{"compound": "spinel Si₃N₄", "method": "PBEsol", "energy relative to the P63/m phase [meV per atom]": 76.80}
{"compound": "tetragonal SnTiS₄", "space_group": "P-4m2", "method": "r²SCAN", "average DOS within approximately ±0.2 eV of the Fermi level [states/eV per atom]": 0.047}
{"compound": "monoclinic Ge₃Si₃N₈", "space_group": "Pm", "method": "LDA", "cell parameter a [Å]": 7.796, "length of lattice vector b [Å]": 2.987, "c [Å]": 7.822, "crystallographic density Dx [g/cm³]": 4.352, "mean nearest-neighbour (NN) spacing [Å]": 1.764, "∠(a, c) of the conventional cell [degrees]": 119.8}
{"compound": "hexagonal MnNiAl", "space_group": "P6₃/mmc", "system": "uniaxial strain ∥ [1-100]: +2%", "method": "r2SCAN+rVV10", "net magnetization [Bohr magnetons per atom]": 1.29}